Calculated properties

reaction Hf(NH2)Cp2Cl* → HfCp2(NH)Cl* + H* on Hf/N-terminated HfN(100) by RPBE//rev-vdW-DF2 -> activation barrier relative to the adsorbed reactant 1.32 eV
elementary step CH₂CHCH₂(ads) → CH₂CHCH(ads) + H(ads) on SiCl-precovered (5.7 nm⁻²) δ-Ni₂Si(100) with Ni termination, indexed in the b < a < c setting, 1.05 nm² surface supercell by r²SCAN+rVV10//rev-vdW-DF2 (remark: the same calculation in rev-vdW-DF2 missed its lab check on clean surfaces' barriers; the layer rearranges into a higher form than its reference, and a lower one may exist) -> activation barrier relative to the adsorbed reactant 1.37 eV, reverse barrier height, Eb,rev, from products at infinite separation on the surface 0.93 eV, ETS(covered) − ETS(clean), both relative to the gas phase 1.05 eV
reaction Ru(C2H5)Cp(CO)2* → Ru(C2H5)(CO)2* + (Cp)* on Ru(0001) precovered with 5.0 C2H5 per nm², 1.59 nm² surface supercell by r²SCAN+rVV10//rev-vdW-DF2 (remark: the same calculation in rev-vdW-DF2 missed its lab check on clean surfaces' barriers; the layer rearranges into a higher form than its reference, and a lower one may exist; the search may have missed a lower arrangement of the layer; only an estimate, as no saddle converged) -> activation barrier relative to the adsorbed reactant 2.15 eV, apparent activation energy relative to the gas-phase reactant 0.54 eV
CHCHCCHC* fragmentation step giving CHCCHC* + CH* on an Rh(100) slab by rev-vdW-DF2 (remark: this method missed its lab check) -> activation barrier relative to the adsorbed reactant 0.96 eV
elementary step SiH₂* + * → SiH* + H* on tetragonal MoSi₂(112) with Si termination by rev-vdW-DF2 (remark: this method missed its lab check) -> activation barrier relative to the adsorbed reactant 0.57 eV
dissociation of adsorbed Cp into adsorbed cyclo[CCHCHCHCH] and an adsorbed H atom on the Si-terminated Mo₅Si₃(110) surface by optB88-vdW//rev-vdW-DF2 (remark: the same calculation in rev-vdW-DF2 missed its lab check) -> activation barrier relative to the adsorbed reactant 0.78 eV
AlH₃* → AlH₂* + H* on Al/Ru-terminated RuAl(110) by r²SCAN+rVV10//rev-vdW-DF2 (remark: the same calculation in rev-vdW-DF2 missed its lab check; the slab's lower magnetic state isn't used) -> activation barrier relative to the adsorbed reactant 0.04 eV, apparent activation energy relative to the gas-phase reactant -4.34 eV
reaction Sc(Me-amd)2* → Sc(CH3NC(CH3)NCH2)(Me-amd)* + H* on Sc/Si-terminated ScSi(010) (axes c < a < b), Me-amd: N,N'-dimethylacetamidinate by optB88-vdW//rev-vdW-DF2 (remark: the same calculation in rev-vdW-DF2 missed its lab check) -> activation barrier relative to the adsorbed reactant 1.00 eV
N₂O* dissociation to NO* and N* on the Mo(110) surface with 2.3 preadsorbed EtCp ligands per nm², 1.75 nm² surface supercell by r²SCAN+rVV10//rev-vdW-DF2 (remark: the same calculation in rev-vdW-DF2 missed its lab check on clean surfaces' barriers; an adsorbed state may be short-lived; it may split as it lands) -> activation barrier relative to the adsorbed reactant 0.60 eV
reaction Ir(MeCp)(cod)* → Ir(cyclo[C(CH2)CHCHCHCH])(cod)* + H* on Ir(111) precovered with 7.4 O per nm², 1.61 nm² cell, cod: 1,5-cyclooctadiene by optB88-vdW//rev-vdW-DF2 (remark: the same calculation in rev-vdW-DF2 missed its lab check on clean surfaces' barriers; includes a transfer of charge that depends on the cell, and is probably overstated) -> activation barrier relative to the adsorbed reactant 1.25 eV
dissociation of adsorbed CH₂CH(CH₂)NC(CH₃)NC(CH₂)CH₂ into adsorbed CH₃CNCH(CH₂)CH₂ and CH₂C(CH₂)N on the Al-terminated NiAl(100) surface by RPBE//rev-vdW-DF2 -> activation barrier relative to the adsorbed reactant 1.15 eV
bond scission SiHCl₃* → SiCl₃* + H* on Ni/Si-terminated NiSi(111) bearing 1.9 coadsorbed dimethylaminopropoxide (dmap) per nm², 1.54 nm² cell, dmap: 1-dimethylamino-2-propoxide by RPBE//rev-vdW-DF2 (remark: the layer has a lower arrangement that the search missed; the barrier may be too low, as DFT didn't follow the whole path; the reactant is unbound in this method, so this means little) -> activation barrier relative to the adsorbed reactant 1.08 eV
the reaction SiH3Cl* → SiH2Cl* + H* on Si-terminated PtSi(011) (axes b < a < c) precovered with 15.8 Si per nm², 1.58 nm² cell by optB88-vdW//rev-vdW-DF2 (remark: the same calculation in rev-vdW-DF2 missed its lab check on clean surfaces' barriers; the search may have missed a lower arrangement of the layer) -> activation barrier relative to the adsorbed reactant 0.60 eV, apparent activation energy relative to the gas-phase reactant 0.16 eV
the reaction ScBr3* → ScBr2* + Br* on Al/Sc-terminated Al3Sc(111) precovered with 5.2 C2H5 per nm², 1.16 nm² cell by RPBE//rev-vdW-DF2 (remark: the layer rearranges into a higher form than its reference, and a lower one may exist; getting through the layer probably has a higher barrier) -> activation barrier relative to the adsorbed reactant 1.83 eV, apparent activation energy relative to the gas-phase reactant 1.53 eV
dissociation of adsorbed Ni(CO)₃ into adsorbed Ni(CO)₂ and CO on the Al-terminated Ni₂Al₃(101̄1) surface by r²SCAN+rVV10//rev-vdW-DF2 (remark: the same calculation in rev-vdW-DF2 missed its lab check; a bond is so stretched that an adsorbate may be little more than its pieces) -> activation barrier relative to the adsorbed reactant 0.33 eV
reaction Hacac* → acac* + H* on Al/Cu-terminated θ-CuAl2(101), Hacac: acetylacetone (enol), acac: acetylacetonate by RPBE//rev-vdW-DF2 (remark: the reactant is unbound in this method, so this means little) -> activation barrier relative to the adsorbed reactant 0.05 eV
the reaction TaBr* → Ta* + Br* on Al-terminated Al3Ta(110) precovered with 17.9 Ta per nm², 1.4 nm² cell by RPBE//rev-vdW-DF2 -> activation barrier relative to the adsorbed reactant 0.03 eV, reverse barrier height, Eb,rev, from products at infinite separation on the surface 0.30 eV, ETS(covered) − ETS(clean), both relative to the gas phase -2.80 eV
splitting of adsorbed SiClI into adsorbed SiI and one chlorine adatom on the silicon-terminated (210) face of HfSi (axis lengths b < c < a) by optB88-vdW//rev-vdW-DF2 (remark: the same calculation in rev-vdW-DF2 missed its lab check) -> activation barrier relative to the adsorbed reactant 0.08 eV
elementary step SiHCl₃* → SiCl₃* + H* on the Co/Si-terminated CoSi(100) surface precovered by 1.3 iPr-amd nm⁻², 1.56 nm² cell, iPr-amd: N,N'-diisopropylacetamidinate by RPBE//rev-vdW-DF2 (remark: the reactant is unbound in this method, so this means little) -> activation barrier relative to the adsorbed reactant 0.58 eV
the reaction Ta(N(CH3)2)5(NH3)* → Ta(HN(CH3)2)(N(CH3)2)4(NH2)* on N-terminated ε-TaN(10-11) by optB88-vdW//rev-vdW-DF2 (remark: the same calculation in rev-vdW-DF2 missed its lab check; further bonds break past the saddle) -> activation barrier relative to the adsorbed reactant 0.47 eV
reaction Ir(cyclo[CCH2CH2CHCHCH2CH2CH])(EtCp)* → Ir(EtCp)* + cyclo[CCH2CH2CHCHCH2CH2CH]* on Si-terminated IrSi(011) (axes b < a < c) by rev-vdW-DF2 (remark: this method missed its lab check; the barrier may be far too high, as the path may not begin at the reactant's lowest pose) -> activation barrier relative to the adsorbed reactant 1.40 eV
cyclo[CH(O)CHCHCHCH](ads) → CHCHCHCHCHO(ads) on Pt(111) by optB88-vdW//rev-vdW-DF2 (remark: the same calculation in rev-vdW-DF2 missed its lab check) -> activation barrier relative to the adsorbed reactant 0.84 eV
HI* → H* + I* on Al-terminated D0₂₃-ZrAl₃(110) by RPBE//rev-vdW-DF2 -> activation barrier relative to the adsorbed reactant 0.01 eV, apparent activation energy relative to the gas-phase reactant -0.02 eV
MoI₄* → MoI₃* + I* on Cl-precovered, Si-terminated Mo₃Si(110) (7.4 Cl/nm²), 1.35 nm² surface supercell by r²SCAN+rVV10//rev-vdW-DF2 (remark: the same calculation in rev-vdW-DF2 missed its lab check on clean surfaces' barriers; the layer rearranges into a higher form than its reference, and a lower one may exist) -> activation barrier relative to the adsorbed reactant 0.26 eV